With r2SCAN+U, we obtain for orthorhombic perovskite ScVO3 a ρ of 4.62 g/cm^3 and a signed distance to the hull of all other phases (positive above) of 35 meV/atom.
Calculations on GeSiO4 (space group No. 82) with r²SCAN yield a ρ of 2.98 g/cm^3, a signed distance to the hull of all other phases (positive above) of 50 meV/atom and an E_coh of 5.69 eV/atom.
Calculations on SiPN3 (space group P21) with r²SCAN yield a ρ of 3.00 g/cm^3, a signed distance to the hull of all other phases (positive above) of 10 meV/atom and an E_coh of 5.30 eV/atom.
Calculations on Fe5Co4Ge (space group C2/m) with r²SCAN yield a ρ of 8.45 g/cm^3, a signed distance to the hull of all other phases (positive above) of 13 meV/atom, an E_coh of 4.79 eV/atom and an electronic density of states at the Fermi level N(E_F) of 0.30 per eV per atom.
Calculations on Zn2InGaO5 (space group No. 194) with r²SCAN yield a ρ of 6.22 g/cm^3, a signed distance to the hull of all other phases (positive above) of 16 meV/atom and an E_coh of 4.31 eV/atom.
Calculations on Mg5TeSe4 (space group No. 119) with r2SCAN+rVV10 yield a ρ of 3.43 g/cm^3, a signed distance to the hull of all other phases (positive above) of 30 meV/atom and an E_coh of 3.59 eV/atom.
Calculations on rhombohedral Al4C3 with r2SCAN+rVV10 yield a ρ of 2.99 g/cm^3, a signed distance to the hull of all other phases (positive above) of -225 meV/atom and an E_coh of 5.67 eV/atom. Experiment gives it a density of 2.99 g/cm³ (hexagonal).
With r2SCAN+rVV10, we obtain for (C6H16O2N2)(HI2O6)(IO3) (space group No. 4) a ρ of 3.00 g/cm^3, a signed distance to the hull of all other phases (positive above) of 419 meV/atom and an E_coh of 3.82 eV/atom.
With r²SCAN, we obtain for Ca2NiGa3 (space group No. 8) a ρ of 4.85 g/cm^3, a signed distance to the hull of all other phases (positive above) of 41 meV/atom, an E_coh of 3.40 eV/atom and an electronic density of states at the Fermi level N(E_F) of 0.38 per eV per atom.
With r2SCAN+U, we obtain for Bi2WO6 (space group No. 64) a ρ of 9.55 g/cm^3 and a signed distance to the hull of all other phases (positive above) of 26 meV/atom. Experimentally, Bi2WO6 (Pca21) has a density of 9.5 g/cm³.
With r²SCAN, we obtain for Zr4Zn2O (space group Pbam) a ρ of 6.52 g/cm^3, a signed distance to the hull of all other phases (positive above) of 234 meV/atom, an E_coh of 4.89 eV/atom and an electronic density of states at the Fermi level N(E_F) of 0.77 per eV per atom.
Calculations on Co3Pd (space group No. 194) with r²SCAN yield a ρ of 9.89 g/cm^3, a signed distance to the hull of all other phases (positive above) of 24 meV/atom, an E_coh of 4.56 eV/atom and an electronic density of states at the Fermi level N(E_F) of 0.44 per eV per atom.
Calculations on Ag5Se3 (space group No. 2) with r²SCAN yield a ρ of 7.46 g/cm^3, a signed distance to the hull of all other phases (positive above) of 46 meV/atom, an E_coh of 2.82 eV/atom and an electronic density of states at the Fermi level N(E_F) of 0.32 per eV per atom.
Calculations on HgSO4 (space group F-43m) with r²SCAN yield a ρ of 3.29 g/cm^3, a signed distance to the hull of all other phases (positive above) of 214 meV/atom and an E_coh of 3.38 eV/atom. Measurements on HgSO4 (Pmn21) find a density of 6.47 g/cm³.
With r²SCAN, we obtain for AgPtO2 (space group No. 10) a ρ of 10.24 g/cm^3, a signed distance to the hull of all other phases (positive above) of 23 meV/atom and an E_coh of 4.02 eV/atom.
With r²SCAN, we obtain for eta-Hf3N2 (space group R-3m) a ρ of 13.50 g/cm^3, a signed distance to the hull of all other phases (positive above) of -28 meV/atom, an E_coh of 7.34 eV/atom and an electronic density of states at the Fermi level N(E_F) of 0.25 per eV per atom.